Compound & Symmetry & Functional & Result & observed \\
\hline
monoclinic C$_{12}$H$_{19}$BiN$_2$O$_4$S & Pc & r²SCAN+rVV10 & elastic constant C$_{46}$ -0.1 GPa & - \\
orthorhombic Ni$_2$O$_5$Zn & Pmmn & r²SCAN+U+rVV10 & net spin moment 0.00 μ_B/atom & - \\
Pb(SeO3)2 & P21/c & r2SCAN & average volume per atom 16.2 Å^3/atom & - \\
NiAu2InO6 & C2/c & r²SCAN+U & m$_e$* (10° from [101]) 4.0 m_0; m$_e$* at 25° from c 5.4 m_0; effective electron mass in the b direction 18 m_0 & - \\
Ir2Sn3 & P63/mmc & r2SCAN & free-carrier plasma frequency 5.20 eV; root-mean-square Fermi velocity 8.26 ×10⁵ m/s; electrical resistivity times electron MFP 15.4 ×10⁻¹⁶ Ω m²; minimum plasma frequency 3.30 eV; largest principal plasma frequency 5.92 eV; ρ$_{0λ}$ along the best axis 11.9 ×10⁻¹⁶ Ω m² & - \\
tetragonal Al$_4$GaV$_4$ & I4/mmm & r2SCAN & ⟨q$_{Bader}$⟩(V) 0.27 e; ⟨q$_{Bader}$⟩(Ga) -1.49 e; ⟨q$_{Bader}$⟩(Al) 0.11 e & - \\
HfCuAuIn & F-43m & r2SCAN & modulus of rigidity (G) 34.8 GPa; Young modulus 96.6 GPa; Poisson's ratio σ 0.39; crystallographic density D$_x$ 13 g/cm^3; bulk modulus of elasticity 141 GPa; A$_U$ 3.6 & - \\
La8Ir5Cu & I-4 & r2SCAN & closest La–Ir contact distance 2.83 Å; closest La–Cu contact distance 2.97 Å & - \\
CsNiPO4·6H2O & F-43m & r²SCAN+U shifted to the HSE06 gap & long-wavelength index of refraction 1.52; electronic dielectric constant 2.30; n(589 nm) 1.53; Abbe's number 77; optical absorption edge at 1 μm⁻¹ (direct transitions only) 6.48 eV; calculated onset–gap separation (E$_{onset}$ − E$_{gap}$) 0.15 eV & - \\
orthorhombic Mg$_3$Sb$_2$ (magnesium antimonide) & Fdd2 & r²SCAN+rVV10 & density-of-states mass of conduction electrons 0.68 m_0; effective density of states in the conduction band at 300 K 1.4e+19 per cm³; gap to the next-higher conduction band 1.03 eV; effective mass of a hole (m*$_h$) 0.73 m_0; effective hole mass for density of states calculations 1.9 m_0; VB effective density of states at 300 K 6.4e+19 per cm³ & Mg3Sb2 (P-3m1): hole mass 0.57 m_e (approximate) \\
monoclinic H$_2$O$_7$P$_2$Zn & C2/c & r2SCAN & ⟨q$_{Bader}$⟩(Zn) 1.51 e; ⟨q$_{Bader}$⟩(H) 0.67 e; ⟨q$_{Bader}$⟩(P) 3.88 e; ⟨q$_{Bader}$⟩(O) -1.52 e & - \\
tetragonal GaPd$_4$Sn$_3$Y$_2$ & P-4m2 & r2SCAN & unscreened free-carrier plasma energy ħω_p 4.85 eV; minimum Drude plasma frequency over polarization directions 3.88 eV; energy of the lowest-lying plasmon 13.04 eV; −ε$_1$/ε$_2$ at 633 nm 0.57; solar absorptance of an opaque sample 39 %; light transmittance τ$_v$ of a 10 nm layer 40 % & - \\